Computed values

With r²SCAN+D3(BJ), we obtain for a sheet of BaSbSe2F (space group P21/c) (1 layer) a formation energy of -1.90 eV per atom.
With r²SCAN+rVV10, we obtain for Al1 Pd2 (space group No. 139) a formation energy of -0.80 eV per atom.
Calculations on Sn2SiGe3Se12 (space group P1) with PET-MAD-S 1.6+D3(BJ) (machine-learned potential) yield a formation energy of -0.33 eV per atom.
Calculations on Ca2 Cr3 O8 (space group No. 12) with r2SCAN (remark: doubtful: it includes the strain energy of another functional's geometry) yield a formation energy of -2.55 eV per atom.
Calculations on Fe1 Pt4 Rh5 (space group No. 123) with PET-OMat-S (machine-learned potential) (remark: not the ground state) yield a formation energy of -0.03 eV per atom.
Calculations on Pb2 S1 Sc6 (space group No. 164) with HSE06 (remark: doubtful: it includes the strain energy of another functional's geometry) yield a formation energy of -0.69 eV per atom.
With MACE-MPA-0+D3(BJ) (machine-learned potential), we obtain for Bi3 Li1 O12 Sr4 (space group No. 229) a formation energy of -1.98 eV per atom.
With r2SCAN, we obtain for Cs2AgPbBr5Cl (space group I4mm) a formation energy of -1.43 eV per atom.
With HSE06, we obtain for Be3 Ge1 Li6 Si2 (space group No. 44) a formation energy of -0.21 eV per atom.
Calculations on Au1 Cu3 Li16 (space group No. 87) with r2SCAN yield a formation energy of -0.04 eV per atom.
Calculations on Co3 Mn2 Rh3 Ti8 (space group No. 139) with MS0 (remark: doubtful: it includes the strain energy of another functional's geometry) yield a formation energy of -0.67 eV per atom.
With HSE06, we obtain for Ca3 In3 Mg2 (space group No. 71) (remark: doubtful: it includes the strain energy of another functional's geometry) a formation energy of -0.33 eV per atom.
Calculations on BaAg2SnS2Se2 (space group C2) with PBEsol yield a formation energy of -0.75 eV per atom.
With PET-OMAD-S (machine-learned potential), we obtain for Cd1 Hg1 Te4 Zn2 (space group No. 115) a formation energy of -0.32 eV per atom.
Calculations on PdCu2Au2 (space group C2/m) with rMS-RPBEl (remark: doubtful: it includes the strain energy of another functional's geometry) yield a formation energy of -0.10 eV per atom.
With LDA, we obtain for Cs3KNa2P3H3 (space group R3) (remark: doubtful: it includes the strain energy of another functional's geometry) a formation energy of -0.39 eV per atom.